DFT results

r2SCAN+U gives Fe$_{21}$O$_{23}$ (P1, #1) an E$_{form}$ of -1.47 eV/atom.